First-principles data

- emplectite (BiCuS$_{2}$): r2SCAN+rVV10 bulk modulus B$_{0}$ 61 GPa
- Ca3NiAl3Si2 [P-62m]: r²SCAN formation energy per atom -0.48 eV/atom